the transition state in the aqueous cleavage of the Si-Br bond of SiH(SiH3)2-Br (a cluster model of silicon after a halogen's etch) by HF, 3 further explicit waters, etchant at 1 mol/L, direct path with no adduct; at this point: Si-F forms, Si-Br breaks and 2 H transfers; ωB97M-V/SMD//B3LYP-D4; Si(central)–Br(leaving) Wiberg index 0.70; IAO charge on the central Si atom 0.38 e; leaving-bromine IAO charge -0.43 e; Wiberg bond index of the forming Si–F bond 0.14
intermediate in the aqueous cleavage of the Si-Br bond of SiH3-Br by HF, 3 further explicit waters, etchant at 1 mol/L, associative path; at this point: adduct; ωB97M-V/SMD//B3LYP-D4; Si(central)–Br(leaving) Wiberg index 0.35; IAO charge on the central Si atom 0.96 e; leaving-bromine IAO charge -0.76 e; Wiberg bond order (WBO) of the new silicon–fluorine bond 0.46
the first transition state in the aqueous cleavage of the Si-Br bond of Si(SiH3)3-Br (a cluster model of silicon after a halogen's etch) by HF, 3 further explicit waters, etchant at 1 mol/L, associative path; at this point: Si-F forms and 2 H transfers; ωB97M-V/SMD//B3LYP-D4; Si(central)–Br(leaving) Wiberg index 0.71; IAO charge on the central Si atom 0.19 e; leaving-bromine IAO charge -0.42 e; Wiberg bond index of the forming Si–F bond 0.10
second transition state in the aqueous cleavage of the Si-Br bond of Si(SiH3)3-Br (a cluster model of silicon after a halogen's etch) by HF, 2 further explicit waters, etchant at 1 mol/L, associative path; at this point: Si-Br breaks and H transfer; ωB97M-V/SMD//B3LYP-D4; Si(central)–Br(leaving) Wiberg index 0.09; IAO charge on the central Si atom 0.48 e; leaving-bromine IAO charge -0.81 e
second transition state in the aqueous cleavage of the Si-Br bond of SiH(SiH3)2-Br (a cluster model of silicon after a halogen's etch) by HF2⁻, 3 further explicit waters, etchant at 1 mol/L, associative path; at this point: Si-Br breaks; ωB97M-V/SMD//B3LYP-D4; Si(central)–Br(leaving) Wiberg index 0.56; IAO charge on the central Si atom 0.58 e; leaving-bromine IAO charge -0.52 e